Simulation summary

compound	symmetry	system	method	nearest-neighbour distance of Al in the bulk, charge state +1 [angstrom]	Lowdin charge of Al, bulk defect in charge state +1 [e]
ZnO	P63mc	Al on Zn's site at the threading mixed (a+c) dislocation, Burgers vector 1/3⟨11-23⟩, line along [0001], glide plane (1-100), lowest core structure found, one defect per 10.4 Å of line	r²SCAN	1.79	1.10